DFT results

Within r²SCAN, Pd$_{4}$PtZr (F$\bar{4}$3m) is found to have a density of states within about 0.4 eV of the Fermi level of 0.619 states/eV per atom, a shear modulus (Hill average) of 71.70 GPa, a Young's modulus (Hill average) of 191.5 GPa, an elastic constant C11 of 280.6 GPa, an elastic constant C12 of 150.1 GPa and an elastic constant C44 of 76.36 GPa.

Within GGA-PBEsol, an O-on-C substitution in AuTi$_{3}$C (Pm$\bar{3}$m) (1/8 substitution) is found to have a density of states within about 0.4 eV of the Fermi level of 0.729 states/eV per atom.

A Zn-on-Pd substitution (12-fold site) in InPd$_{5}$Ge (P4/mmm) (1/20 substitution) was studied in HSE, where its density of states within about 0.4 eV of the Fermi level equals 0.174 states/eV per atom.

ReSnS$_{4}$ (Cm) was studied in vdW-DF, where its density of states within about 0.4 eV of the Fermi level equals 0.339 states/eV per atom.

Within GGA-PBEsol, a Li-on-Mg substitution in Ru$_{2}$MgGe$_{2}$ (I4/mmm) (1/5 substitution) is found to have a density of states within about 0.4 eV of the Fermi level of 0.477 states/eV per atom.

A Ga-on-Si substitution (next to 3 Ge, 3 Mo, 2 Si and 2 Ta) in Mo$_{3}$TaGe$_{4}$Si$_{4}$ (Pm) (1/8 substitution) was studied in r2SCAN+rVV10, where its density of states within about 0.4 eV of the Fermi level equals 0.281 states/eV per atom.

Within HSE, Ga$_{2}$Mg$_{6}$Sr (P4/mmm) is found to have a density of states within about 0.4 eV of the Fermi level of 0.328 states/eV per atom.

Ti substituting for Ta (site 2 of 2) in Ta3Nb4C7 (R-3m) (11.1% Ti) was studied in GGA-PBEsol, where its density of states within about 0.4 eV of the Fermi level equals 0.336 states/eV per atom.

Sn$_{2}$Au$_{3}$Yb$_{2}$ (C2/m) was studied in GGA-PBEsol (remark: doubtful: the average over energy may be far from the value at the Fermi level itself, and can even change the other way), where its density of states within about 0.4 eV of the Fermi level equals 3.984 states/eV per atom.

A neutral Al-on-Hf antisite in Al$_{3}$CuAu$_{2}$Hf$_{3}$ (P31m) (27-site supercell) was studied in HSE, where its density of states within about 0.4 eV of the Fermi level equals 0.291 states/eV per atom.

GaZnBa (Pnma) was studied in HSE, where its density of states within about 0.4 eV of the Fermi level equals 0.592 states/eV per atom.

A F-on-C substitution in Nb$_{2}$HfCN$_{2}$ (I4mm) (1/5 substitution) was studied in BEEF-vdW, where its density of states within about 0.4 eV of the Fermi level equals 0.357 states/eV per atom.

A neutral Al vacancy (next to 6 Al and 5 Pt) in Pt4Cu2Al9 (P-1) (30-atom cell) was studied in vdW-DF-cx, where its density of states within about 0.4 eV of the Fermi level equals 0.249 states/eV per atom.

Within HSE, the neutral S vacancy (4-fold site) in In$_{5}$S$_{8}$ (I$\bar{4}$m2) (26-site supercell) is found to have a density of states within about 0.4 eV of the Fermi level of 0.015 states/eV per atom.

Within r²SCAN, the neutral Se vacancy (next to 3 V) in GaFeV$_{3}$Se$_{8}$ (R3m) (26-site supercell) is found to have a density of states within about 0.4 eV of the Fermi level of 0.367 states/eV per atom, a spin polarisation near the Fermi level of 44.54 %, a net spin moment of the cell of 14 μB and a largest spin moment on one atom of 3.114 μB.

A Si-on-C substitution in Zr$_{3}$C$_{2}$S (P6$_{3}$/mmc) (1/16 substitution) was studied in GGA-PBEsol, where its density of states within about 0.4 eV of the Fermi level equals 0.220 states/eV per atom.